## clean (110) facet of W, reaction Ru(EtCp)2 → C14H17Ru* + H* (by C-H scission; Ru(EtCp)2 = bis(ethylcyclopentadienyl)ruthenium) at a full inhibitor layer of butanethiol (bound by BuSH → C4H9* + S* + ½ H2; 2.7 per nm²), less one molecule per cell,, 1.48 nm² supercell
r²SCAN+rVV10 results
remark: not checked against measurements
transition-state energy (relative to the separated reactants): -0.54 eV
activation barrier (from the adsorbed state): 1.02 eV
shift of the transition-state energy by the inhibitor (inhibited less uninhibited surface, each at its best site): 3.48 eV

## (101) surface of α-cristobalite SiO2 with 4.9 Q³ silanols per nm², reaction O-AlCl2* + OH → O-AlCl(OH)* + Cl (ligand's substitution by a radical; following O-H* + AlCl3 → O-AlCl2* + HCl; the grafted Al is bonded to one O and one OH of the surface), 1.63 nm² supercell
HSE06-D3(BJ)//r²SCAN+rVV10 results
remark: not checked against measurements
transition-state energy (relative to the separated reactants): -0.69 eV
reverse barrier (from the adsorbed products): 0.21 eV